| Crystal | Space group | System | Theory | Remark | Result |
|---|---|---|---|---|---|
| amorphous multicomponent oxide with In, Ga and Zn cations in a mole ratio of 1:4:1 | - | Ga atom (bonded to 4 O; 3.81 Å from the defect) at an O vacancy (charge +2; the missing O was bonded to 1 In, 2 Ga and 1 Zn; nearest metals In at 2.4 Å, Ga at 2.5 Å, Zn at 2.7 Å, Ga at 2.8 Å and Zn at 3.2 Å) | r²SCAN | not checked against measurements; a learned potential made the glass; includes a lasting rearrangement of the glass; without the cell's charged background, about 0.2 eV higher per unit of positive charge; with the core hole its sign may differ | initial-state Ga 1s binding energy relative to the average for gallium in the defect-free film -0.27 eV; initial-state ΔBE(Ga 1s) vs. the same atom without the defect -0.09 eV |
| platinum dialuminide | Fm-3m | Ta diffusion via vacancies, Al-site species + V_Al pair, chemical-potential range cut off by elemental precipitation or spontaneous vacancies, stability against other compounds not imposed | optB86b-vdW on r2SCAN geometries | the same calculation in r2SCAN missed its lab check; diffusion in real samples may be far faster | diffusion activation energy at the equilibrium vacancy concentration under Pt-rich conditions 2.22 eV; diffusion activation energy at the equilibrium vacancy concentration under Al-rich conditions 3.54 eV |